Calculated properties

formula, symmetry, case, functional, remark, ionization energy [eV]
(110) AgCd2GaSe4 surface, I-42m, "Se-terminated, with 2 Cd beneath, from the bulk band edges", r2SCAN+rVV10, -, 5.83
(010) Ag2FeSnSe4 surface, Pmn21, "terminated by 2 Se, with 2 Ag beneath, from the bulk band edges", r2SCAN+rVV10, -, 5.06
(210) Ge7Si9 surface, Pm, "Ge7Si9-terminated, with Ge7Si9 beneath, from the bulk band edges", hybrid DFT (HSE06), -, 5.03
(101) NaPrTiO4 surface, P4/nmm, "terminated by O (out of TiO), with Ti (out of TiO) and 2 O beneath, from the bulk band edges", hybrid DFT (HSE06), 4f levels left out, 6.15
(512) Ba3SrCa2Te6 surface, C2/m, "terminated by BaSrTe2 (out of Ba3SrCa2Te6), with Ba2SrCaTe4 (out of Ba3SrCa2Te6) and Ba3SrCa2Te6 beneath, from the bulk band edges", r2SCAN+rVV10, -, 4.46
(001) Y5Ir2O12 surface, C2/m, "YO2-terminated, with 2 O beneath, from the bulk band edges", DFT (r2SCAN), -, 4.51
(101) NaNdO2 surface, I41/amd, "Na-terminated, with O beneath, from the bulk band edges", DFT (r2SCAN), 4f levels left out, 4.77
(10-11) Na4CdP2 surface, R-3m, "Na-terminated, with Na and P beneath, from the bulk band edges", hybrid DFT (HSE06), -, 3.10
(110) NiSi64 surface, P-43m, "terminated by 16 Si, with 16 Si and 16 Si beneath, from the bulk band edges", DFT (r2SCAN), -, 5.29
(01-12) jarosite-type KFe3(SeO4)2(OH)6 surface, -, "O-terminated, with 3 O beneath, from the bulk band edges", r2SCAN+U, -, 7.69
(010) Na2Pd(NO3)4 surface, P21/c, "terminated by a half-occupied layer of O, with N, 2 O, a half-occupied layer of O, O, N, Na, O, Pd, O, Na, N, O, 2 O, 2 O, N, N, 2 O, 2 O and O beneath, from the bulk band edges", DFT (r2SCAN), -, 7.44
Ca2ZrS4, Pbam, "(100) surface, ending in S over S and Ca, from the bulk band edges", hybrid DFT (HSE06), -, 6.10